r2SCAN ΔSCF on r2SCAN+rVV10 geometries run on bare 4H-SiC(11-20), surface Si atom (bonded to 3 C, and to In of the adsorbate; level with the adsorbate-free surface's top heavy atom) beside reacted InMe3 (split into CH3In (on C and Si), CH3 (on Si) and CH3 (on C)), coverage 0.93 per nm² (remark: its lab check passed, but had no case like this; other products may be lower) finished: Si 2p3/2 binding energy (referenced to the vacuum level of the adsorbate-free surface, calibrated to one measured line) = 104.83 eV, Si 2p3/2 CLS relative to the substrate component = -0.70 eV, initial-state Si 2p3/2 chemical shift referenced to the substrate signal = -0.57 eV, screening component of the substrate-referenced silicon 2p3/2 binding-energy shift = -0.13 eV
PBEsol ΔSCF on r2SCAN+rVV10 geometries run on clean β-Si3N4(0001) surface, Si atom (in C6H17N2Si; bonded to 2 C and 2 N, and to N of the surface) of reacted SiMe2(NMe2)2 (split into C6H17N2Si (on N and Si) and H (on N)), coverage 0.67 per nm² (remark: its lab check passed, but had no case like this; the surface is metastable, as it has a lower form; other products may be lower) finished: Si 2p3/2 binding energy (referenced to the vacuum level of the adsorbate-free surface, calibrated to one measured line) = 107.51 eV, Si 2p3/2 CLS relative to the substrate component = 0.79 eV
PBEsol ΔSCF on r2SCAN+rVV10 geometries run on bare monoclinic-phase ZrO2 (-111) substrate, Si atom (bonded to H and 3 N, and to O of the surface) of intact adsorbed SiH(NMe2)3, coverage 0.75 per nm² (remark: its lab check passed, but had no case like this) finished: Si 2p3/2 binding energy (referenced to the vacuum level of the adsorbate-free surface, calibrated to one measured line) = 105.84 eV
PBEsol ΔSCF on r2SCAN+rVV10 geometries run on adsorbate-free Cu(111), Si atom (bonded to 2 H and 2 C, and to 2 Cu of the surface) of intact adsorbed SiH2Me2, coverage 1.14 per nm² (remark: its lab check passed, but had no case like this) finished: Si 2p3/2 core-level binding energy relative to EF (calibrated against one experimental peak) = 100.26 eV
HSE06 ΔSCF on r2SCAN+rVV10 geometries run on Si(110), with one H on each top Si atom, surface Si atom (bonded to H and 2 Si, and to O of the adsorbate; 0.2 Å above the adsorbate-free surface's top heavy atom; one of 2 alike) beside reacted N2O (split into N2 (with no bond to the surface) and O (on Si)), coverage 0.80 per nm² (remark: other products may be lower) finished: Si 2p3/2 binding energy (referenced to the vacuum level of the adsorbate-free surface, calibrated to one measured line) = 104.95 eV, Si 2p3/2 CLS relative to the substrate component = 0.99 eV
PBEsol ΔSCF on r2SCAN+rVV10 geometries run on Ru(0001), with a quarter layer of O in hcp hollows (2×2), Si atom (bonded to 3 H and N, and to Ru of the surface) of intact adsorbed SiH3(NEt2), coverage 0.99 per nm² (remark: its lab check passed, but had no case like this; at best metastable, as a reacted form is lower) finished: Si 2p3/2 core-level binding energy relative to EF (calibrated against one experimental peak) = 100.44 eV
HSE06 ΔSCF on r2SCAN+rVV10 geometries run on hydroxylated wurtzite ZnO(10-10) slab with surface densities of 3.0 terminal OH, 3.0 bridging OH and 3.0 H2O per nm², Si atom (in Cl5Si2; bonded to 3 Cl and Si) of the adsorbed product of the step O-H* + Si2Cl6 → O-Si(SiCl3)Cl2* + HCl (SiCl3 = trichlorosilyl), coverage 0.75 per nm² (remark: its lab check passed, but had no case like this; the product may have lower forms) finished: Si 2p3/2 binding energy (referenced to the vacuum level of the adsorbate-free surface, calibrated to one measured line) = 107.89 eV
PBEsol ΔSCF on r2SCAN+rVV10 geometries run on bare CoSi2(111), ending in a Si-Co-Si trilayer, surface Si atom (bonded to 3 Co and 3 Si, and to C of the adsorbate; 0.1 Å below the adsorbate-free surface's top heavy atom) beside intact adsorbed NiCp2, coverage 0.91 per nm² (remark: its lab check passed, but had no case like this; partly dissociated, with a bond stretched by over 18%) finished: Si 2p3/2 core-level binding energy relative to EF (calibrated against one experimental peak) = 99.46 eV, Si 2p3/2 CLS relative to the substrate component = -0.12 eV
HSE06 ΔSCF on r2SCAN+rVV10 geometries run on bare Si0.5Ge0.5(100), with buckled dimers (p(2×2)), surface Si atom (bonded to Si and 2 Ge, and to Cl of the adsorbate; 0.7 Å below the adsorbate-free surface's top heavy atom) beside intact adsorbed HfCl4, coverage 0.82 per nm² (remark: its lab check passed, but had no case like this; one random arrangement of the alloy) finished: Si 2p3/2 binding energy (referenced to the vacuum level of the adsorbate-free surface, calibrated to one measured line) = 104.97 eV, Si 2p3/2 CLS relative to the substrate component = 0.74 eV
HSE06 ΔSCF on r2SCAN+rVV10 geometries run on (101) face of alpha-cristobalite SiO2 with 2.4 O-bound trimethylsilyl groups and 2.4 OH groups per square nanometre, surface Si atom (bonded to O and 2 C, and to O of the adsorbate; 1.4 Å below the adsorbate-free surface's top heavy atom) beside reacted HCHO (turned into C2H5O (with CH3 from the slab, on Si)), coverage 0.61 per nm² (remark: its lab check passed, but had no case like this; one of several forms of this termination; other products may be lower) finished: Si 2p3/2 binding energy (referenced to the vacuum level of the adsorbate-free surface, calibrated to one measured line) = 106.64 eV, Si 2p3/2 CLS relative to the substrate component = -1.23 eV
PBEsol ΔSCF on r2SCAN+rVV10 geometries run on bare monoclinic-phase HfO2 (001) substrate, Si atom (bonded to N and 3 C; Si-N 1.72 Å, Si-C 1.85 to 1.93 Å) of intact adsorbed SiMe3(NHSiMe3), coverage 0.95 per nm² (remark: its lab check passed, but had no case like this; the surface is metastable, as it has a lower form; at best metastable, as a reacted form is lower; a bond of the surface opens) finished: Si 2p3/2 binding energy (referenced to the vacuum level of the adsorbate-free surface, calibrated to one measured line) = 106.22 eV
r2SCAN ΔSCF on r2SCAN+rVV10 geometries run on (111)-oriented bixbyite In2O3 with a bare surface, Si atom (in Cl3Si; bonded to 3 Cl, and to O of the surface) of reacted SiCl4 (split into Cl3Si (on O) and Cl (on In)), coverage 0.56 per nm² (remark: its lab check passed, but had no case like this; other products may be lower) finished: Si 2p3/2 binding energy (referenced to the vacuum level of the adsorbate-free surface, calibrated to one measured line) = 108.83 eV